First-principles data

Tricarbonyl(2,3-dimethylbutadiene)ruthenium adsorbed on a full inhibitor layer of butanal (bound by butanal → C4H8O*; 0.9 per nm²) on a-Si₃N₄ with an areal density of 4.3 per nm² for NH₂ and 4.3 per nm² for NH (in-plane cell area 1.16 nm²) was studied in transition-state theory on ωB97M-V//r²SCAN+rVV10 (remark: not checked against measurements; one patch of a glass that a learned potential made; the slab has a lower form; with estimated vibrations), where its molecular desorption activation energy from the local Arrhenius slope at 250 °C equals 0.74 eV, its base-10 logarithm of the rate constant for desorption of the intact molecule in s⁻¹ at 150 °C equals 9.6, its base-10 logarithm of the rate constant for desorption of the intact molecule in s⁻¹ at 250 °C equals 11.3 and its base-10 logarithm of the rate constant for desorption of the intact molecule in s⁻¹ at 350 °C equals 12.4.
Bis(ethylcyclopentadienyl)ruthenium adsorbed on a full inhibitor layer of bis(dimethylamino)dimethylsilane (bound by SiMe2(NMe2)2 + H* → SiC4H12N* + C2H7N; 1.8 per nm²), less one molecule per cell, on a-Al₂O₃ (7.2 OH/nm²) (in-plane cell area 1.11 nm²) was studied in transition-state theory on r²SCAN+rVV10 (remark: not checked against measurements; one patch of a glass that a learned potential made; the slab has a lower form; with estimated vibrations), where its molecular desorption activation energy from the local Arrhenius slope at 250 °C equals 1.06 eV, its log10 of the prefactor of molecular desorption in s⁻¹ at 250 °C equals 18.2, its base-10 logarithm of the rate constant for desorption of the intact molecule in s⁻¹ at 150 °C equals 5.6, its base-10 logarithm of the rate constant for desorption of the intact molecule in s⁻¹ at 250 °C equals 8.0 and its base-10 logarithm of the rate constant for desorption of the intact molecule in s⁻¹ at 350 °C equals 9.6.
Within transition-state theory on r²SCAN+rVV10, triethylaluminium adsorbed on a full inhibitor layer of (dimethylamino)trimethylsilane (bound by SiMe3(NMe2) → SiC5H14N* + ½ H2; 2.0 per nm²), less one molecule per cell, on clean molybdenum (110) surface (in-plane cell area 1.54 nm²) (remark: not checked against measurements; with estimated vibrations) is found to have a molecular desorption activation energy from the local Arrhenius slope at 250 °C of 2.61 eV, a log10 of the prefactor of molecular desorption in s⁻¹ at 250 °C of 19.9, a base-10 logarithm of the rate constant for desorption of the intact molecule in s⁻¹ at 150 °C of -11.3, a base-10 logarithm of the rate constant for desorption of the intact molecule in s⁻¹ at 250 °C of -5.3 and a base-10 logarithm of the rate constant for desorption of the intact molecule in s⁻¹ at 350 °C of -1.3.
BCl3 adsorbed on amorphous Si₂N₂O (1.7 NH₂/nm², 3.4 OH/nm², 3.4 NH/nm²) (in-plane cell area 1.18 nm²) was studied in transition-state theory on rev-vdW-DF2//r²SCAN+rVV10 (remark: not checked against measurements; includes a surface proton's move; one patch of a glass that a learned potential made; the slab has a lower form), where its molecular desorption activation energy from the local Arrhenius slope at 250 °C equals 1.34 eV, its base-10 logarithm of the rate constant for desorption of the intact molecule in s⁻¹ at 150 °C equals 1.9, its base-10 logarithm of the rate constant for desorption of the intact molecule in s⁻¹ at 250 °C equals 4.9, its base-10 logarithm of the rate constant for desorption of the intact molecule in s⁻¹ at 350 °C equals 7.0 and its base-10 logarithm of the rate constant for desorption of the intact molecule in s⁻¹ at 450 °C equals 8.5.
HfCl4 adsorbed on a full inhibitor layer of trimethoxy(phenyl)silane (bound by SiPh(OMe)3 + H* → SiC8H11O2* + CH4O; 2.5 per nm²) on a-HfO₂ (6.7 OH/nm²) (in-plane cell area 1.19 nm²) was studied in transition-state theory on HSE06-D3(BJ)//r²SCAN+rVV10 (remark: not checked against measurements; one patch of a glass that a learned potential made; with estimated vibrations), where its molecular desorption activation energy from the local Arrhenius slope at 250 °C equals 1.02 eV, its base-10 logarithm of the rate constant for desorption of the intact molecule in s⁻¹ at 150 °C equals 6.6, its base-10 logarithm of the rate constant for desorption of the intact molecule in s⁻¹ at 250 °C equals 8.9 and its base-10 logarithm of the rate constant for desorption of the intact molecule in s⁻¹ at 350 °C equals 10.5.
MoO2Cl2 adsorbed on a full inhibitor layer of acetylacetone (enol) (bound by Hacac → C5H7O2* + H*; 2.6 per nm²) on bare (001) face of TiSi₂ in the C54 structure (Strukturbericht notation) (in-plane cell area 1.57 nm²) was studied in transition-state theory on rev-vdW-DF2//r²SCAN+rVV10 (remark: not checked against measurements; the adsorbed precursor is ionized, so this holds only at about one per cell; the slab has a lower form; with estimated vibrations), where its molecular desorption activation energy from the local Arrhenius slope at 400 °C equals 0.73 eV, its base-10 logarithm of the rate constant for desorption of the intact molecule in s⁻¹ at 250 °C equals 9.3, its base-10 logarithm of the rate constant for desorption of the intact molecule in s⁻¹ at 400 °C equals 10.9 and its base-10 logarithm of the rate constant for desorption of the intact molecule in s⁻¹ at 550 °C equals 11.9.
Within transition-state theory on optB88-vdW//r²SCAN+rVV10, (2,4-dimethylpentadienyl)(ethylcyclopentadienyl)ruthenium adsorbed on a full inhibitor layer of butanal (bound by butanal → C4H7O* + ½ H2; 3.8 per nm²) on clean ruthenium (0001) surface (in-plane cell area 1.57 nm²) (remark: not checked against measurements; with estimated vibrations) is found to have a molecular desorption activation energy from the local Arrhenius slope at 250 °C of 0.74 eV, a base-10 logarithm of the rate constant for desorption of the intact molecule in s⁻¹ at 150 °C of 10.0, a base-10 logarithm of the rate constant for desorption of the intact molecule in s⁻¹ at 250 °C of 11.7 and a base-10 logarithm of the rate constant for desorption of the intact molecule in s⁻¹ at 350 °C of 12.9.
Within transition-state theory on rev-vdW-DF2//r²SCAN+rVV10, bis(dimethylamino)dimethylsilane adsorbed on clean cobalt (0001) surface (in-plane cell area 0.84 nm²) (remark: this method missed its lab check on desorption; crowded by its periodic images) is found to have a molecular desorption activation energy from the local Arrhenius slope at 250 °C of 1.02 eV, a base-10 logarithm of the rate constant for desorption of the intact molecule in s⁻¹ at 150 °C of 8.1, a base-10 logarithm of the rate constant for desorption of the intact molecule in s⁻¹ at 250 °C of 10.5, a base-10 logarithm of the rate constant for desorption of the intact molecule in s⁻¹ at 350 °C of 12.0 and a base-10 logarithm of the rate constant for desorption of the intact molecule in s⁻¹ at 450 °C of 13.1.
Within transition-state theory on r²SCAN+rVV10, MoO2Cl2 adsorbed on NH-covered TiN(111) with one group on every site that the next nitrogen layer would occupy (in-plane cell area 0.93 nm²) (remark: not checked against measurements; crowded by its periodic images; the adsorbed molecule is an ion) is found to have a molecular desorption activation energy from the local Arrhenius slope at 250 °C of 1.05 eV, a log10 of the prefactor of molecular desorption in s⁻¹ at 250 °C of 16.1, a base-10 logarithm of the rate constant for desorption of the intact molecule in s⁻¹ at 150 °C of 3.6, a base-10 logarithm of the rate constant for desorption of the intact molecule in s⁻¹ at 250 °C of 6.0, a base-10 logarithm of the rate constant for desorption of the intact molecule in s⁻¹ at 350 °C of 7.6 and a base-10 logarithm of the rate constant for desorption of the intact molecule in s⁻¹ at 450 °C of 8.7.
Within transition-state theory on HSE06-D3(BJ)//r²SCAN+rVV10, H2O adsorbed on a full inhibitor layer of 1,2,4-triazole (bound by triazole + OH* → C2H2N3* + H2O; 3.4 per nm²) on a-SiO₂ (4.1 OH/nm²) (in-plane cell area 1.45 nm²) (remark: r2SCAN+rVV10 missed its lab check on layers' densities and losses; one patch of a glass that a learned potential made; the slab has a lower form) is found to have a molecular desorption activation energy from the local Arrhenius slope at 250 °C of 0.48 eV, a base-10 logarithm of the rate constant for desorption of the intact molecule in s⁻¹ at 150 °C of 11.4 and a base-10 logarithm of the rate constant for desorption of the intact molecule in s⁻¹ at 250 °C of 12.5.
HfCl4 adsorbed on a full inhibitor layer of bis(dimethylamino)dimethylsilane (bound by SiMe2(NMe2)2 + 2 H* → SiC4H13N* + C2H7N; 2.0 per nm²), less one molecule per cell, on OH-terminated a-WO₃ (4.1 OH/nm²) as a model for tungsten native oxide (in-plane cell area 1.46 nm²) was studied in transition-state theory on rev-vdW-DF2//r²SCAN+rVV10 (remark: not checked against measurements; one patch of a glass that a learned potential made; with estimated vibrations), where its molecular desorption activation energy from the local Arrhenius slope at 250 °C equals 1.74 eV, its base-10 logarithm of the rate constant for desorption of the intact molecule in s⁻¹ at 150 °C equals -2.9, its base-10 logarithm of the rate constant for desorption of the intact molecule in s⁻¹ at 250 °C equals 1.0 and its base-10 logarithm of the rate constant for desorption of the intact molecule in s⁻¹ at 350 °C equals 3.7.
Within transition-state theory on rev-vdW-DF2//r²SCAN+rVV10, dicarbonyl(methylcyclopentadienyl)(nitrosyl)molybdenum adsorbed on a full inhibitor layer of aniline (bound by aniline → C6H6N* + ½ H2; 2.0 per nm²) on clean tungsten (110) surface (in-plane cell area 1.48 nm²) (remark: not checked against measurements; with estimated vibrations) is found to have a molecular desorption activation energy from the local Arrhenius slope at 250 °C of 3.49 eV, a base-10 logarithm of the rate constant for desorption of the intact molecule in s⁻¹ at 150 °C of -19.5, a base-10 logarithm of the rate constant for desorption of the intact molecule in s⁻¹ at 250 °C of -11.5 and a base-10 logarithm of the rate constant for desorption of the intact molecule in s⁻¹ at 350 °C of -6.2.
Within transition-state theory on r²SCAN+rVV10, bis(ethylcyclopentadienyl)ruthenium adsorbed on a full inhibitor layer of pyridine (bound by pyridine → C5H4N* + ½ H2; 4.7 per nm²), less one molecule per cell, on bare Cu(111) (1.48 nm² cell) (remark: not checked against measurements; with estimated vibrations) is found to have a molecular desorption activation energy from the local Arrhenius slope at 250 °C of 0.79 eV, a log10 of the prefactor of molecular desorption in s⁻¹ at 250 °C of 18.2, a base-10 logarithm of the rate constant for desorption of the intact molecule in s⁻¹ at 150 °C of 8.9, a base-10 logarithm of the rate constant for desorption of the intact molecule in s⁻¹ at 250 °C of 10.7 and a base-10 logarithm of the rate constant for desorption of the intact molecule in s⁻¹ at 350 °C of 11.9.
Within transition-state theory on r²SCAN+rVV10, PCl3 adsorbed on bare Si(100), with buckled dimers (p(2×2)) (1.18 nm² cell) is found to have a molecular desorption activation energy from the local Arrhenius slope at 250 °C of 0.98 eV, a log10 of the prefactor of molecular desorption in s⁻¹ at 250 °C of 16.8, a base-10 logarithm of the rate constant for desorption of the intact molecule in s⁻¹ at 150 °C of 5.2, a base-10 logarithm of the rate constant for desorption of the intact molecule in s⁻¹ at 250 °C of 7.4, a base-10 logarithm of the rate constant for desorption of the intact molecule in s⁻¹ at 350 °C of 8.9 and a base-10 logarithm of the rate constant for desorption of the intact molecule in s⁻¹ at 450 °C of 10.0.
(1,3-cyclohexadiene)(p-cymene)ruthenium adsorbed on a-TiO₂ (4.1 OH/nm²) (in-plane cell area 1.46 nm²) was studied in transition-state theory on HSE06-D3(BJ)//r²SCAN+rVV10 (remark: not checked against measurements; one patch of a glass that a learned potential made), where its molecular desorption activation energy from the local Arrhenius slope at 250 °C equals 1.43 eV, its base-10 logarithm of the rate constant for desorption of the intact molecule in s⁻¹ at 150 °C equals 1.5, its base-10 logarithm of the rate constant for desorption of the intact molecule in s⁻¹ at 250 °C equals 4.8, its base-10 logarithm of the rate constant for desorption of the intact molecule in s⁻¹ at 350 °C equals 7.0 and its base-10 logarithm of the rate constant for desorption of the intact molecule in s⁻¹ at 450 °C equals 8.6.
Within transition-state theory on ωB97M-V//r²SCAN+rVV10, 3-hexyne adsorbed on AlN(0001) slab in which three of every four top aluminum atoms carry NH₂ and the fourth carries NH₃ (in-plane cell area 1.00 nm²) (remark: not checked against measurements; the polar slab has an unscreened field) is found to have a molecular desorption activation energy from the local Arrhenius slope at 250 °C of 0.49 eV, a base-10 logarithm of the rate constant for desorption of the intact molecule in s⁻¹ at 150 °C of 10.9, a base-10 logarithm of the rate constant for desorption of the intact molecule in s⁻¹ at 250 °C of 12.0 and a base-10 logarithm of the rate constant for desorption of the intact molecule in s⁻¹ at 350 °C of 12.7.